Simulation summary

DFT-HSE06 predicts that substitutional Se on the P site in zinc blende gallium(III) phosphide (with the pure elements as reservoirs) (remark: not checked against measurements) has a formation energy (EF = Eg/2) of 0.13 eV, a preferred defect charge q with the electron chemical potential at mid-gap of 1 e, a formation energy at the VBM for charge state +1 of -1.00 eV and a formation energy at the VBM for charge state 0 of 1.19 eV.
r²SCAN with HSE06 band edges predicts that Pd in an interstitial position in cubic strontium titanium oxide [Pm-3m, cubic] (with the pure elements as reservoirs) (remark: a lower state may be missing; not checked against measurements) has a formation energy (EF = Eg/2) of 2.96 eV and a preferred defect charge q with the electron chemical potential at mid-gap of 2 e.
DFT-HSE06 predicts that substitutional Pd on the B site in Al₇BN₈ [Cm, monoclinic] (an ordered alloy, with the pure elements as reservoirs) (remark: a hybrid suits this metal reservoir poorly; not checked against measurements) has a formation energy (EF = Eg/2) of 3.46 eV, a preferred defect charge q with the electron chemical potential at mid-gap of -1 e, a formation energy at the VBM for charge state +1 of 3.20 eV, a formation energy at the VBM for charge state 0 of 4.16 eV, a formation energy at the VBM for charge state -1 of 5.99 eV and a formation energy at the VBM for charge state -2 of 8.75 eV.
DFT-HSE06 gives substitutional Ga on the Al site in ordered AlSb₀.₇₅As₀.₂₅ [P-43m, cubic] (an ordered alloy, with the pure elements as reservoirs) (remark: not checked against measurements) a formation energy (EF = Eg/2) of 0.15 eV, a preferred defect charge q with the electron chemical potential at mid-gap of 0.00 e and a formation energy at the VBM for charge state 0 of 0.15 eV.